When Sb on the Se site in WMoS3Se (R3m) (under -1.5% of biaxial strain in the (0001) plane (on the ordered crystal's own axes), 1 in 4) is calculated with DFT (LDA) (remark: doubtful: it includes the strain energy of another functional's geometry), the substitution energy E_sub is 2.32 eV.
When a (111)-oriented slab of Fe (about 8 Å thick, with Co for the outermost Fe) is calculated with DFT-PBEsol (remark: doubtful), the average nearest-neighbor distance ⟨d_NN⟩ is 2.407 angstrom, the geometric thickness (center to center of the outermost atoms) is 6.095 angstrom and the distance from a substituted site to the nearest host atom in the film is 2.443 angstrom.
When CsKMg2F6 (Fm-3m) is calculated with PET-MAD-S 1.6 (machine-learned potential), the Hill shear modulus is 47.34 GPa, the Hill Young's modulus E_H is 115.2 GPa, the ω_max(Γ) of the simulation cell is 405.6 1/cm, the mixing energy relative to KMgF3 and CsMgF3 in the Pm-3m structure is 19.79 meV/atom, the ν_H is 0.217 and the longitudinal acoustic velocity (polycrystalline average) is 5.696 km/s.
When the (010) surface plane of InGaSb2 (Cm) (11.4 Å film) is calculated with DFT-PBEsol, the average nearest-neighbor distance ⟨d_NN⟩ is 2.867 angstrom, the slab thickness between the outermost nuclei is 9.447 angstrom and the shortest nearest-neighbor distance is 2.800 angstrom.
We ran LDA+U on TiCrI6 (R3) and found that its computed E_gap is 0.00 eV.
When Cs2TiCl3Br3 (R3m) is calculated with DFT-PBEsol, the CBM effective mass is 2.25 m0.
We ran DFT-PBEsol on InGaSc2Al2N6 (Cm) and found that its cell volume per atom is 12.6 Å^3/atom.
When Ti2V4TaNbSi8 (Amm2) is calculated with DFT (r2SCAN), the computed E_gap is 0.00 eV.
We ran DFT-PBE on the (001) surface plane of Ta2NbC3 (I4/mmm) (13.5 Å film) and found that its density of electronic states g(E) within roughly 0.2 eV on either side of the Fermi level is 0.307 states/eV per atom.
When Hg on the Al site (site 2 of 5) in GaAl5N5P (P3m1) (1 in 15) is calculated with DFT-PBE (remark: doubtful: it includes the strain energy of another functional's geometry), the substitution energy E_sub is 4.24 eV.
When the (001) surface plane of PdSn4 (Ccce) (9.6 Å film) is calculated with DFT-PBEsol, the density of electronic states g(E) within roughly 0.2 eV on either side of the Fermi level is 0.507 states/eV per atom.
We ran DFT-PBE on the (110) surface plane of stishovite (SiO2) (6.0 Å film) and found that its average nearest-neighbor distance ⟨d_NN⟩ is 1.708 angstrom, its slab thickness between the outermost nuclei is 5.535 angstrom and its shortest nearest-neighbor distance is 1.668 angstrom.